Calculated properties

Ca3PdGe3 (Cmcm)
functional: r²SCAN+rVV10
shear modulus: 39 GPa
Young's modulus (Y): 98 GPa